DFT results

Calculations on MnVTa2 (P2/m) with vdW-DF-cx yield a S-wave velocity of the polycrystalline material of 2.491 km/s and a Debye temperature derived from elastic moduli of 338.4 K.
Calculations on ordered W0.5Mo0.5N (Pmm2) with DFT (PBEsol) yield a S-wave velocity of the polycrystalline material of 3.586 km/s and a Debye temperature derived from elastic moduli of 554.3 K.